compound, theory, activation barrier from the adsorbed reactant [eV], energy of the transition state relative to the gas-phase reactant [eV]
dissociation of adsorbed N2H4 into adsorbed NH2NH and H on Ru(10-11), RPBE//rev-vdW-DF2, 0.85, -0.11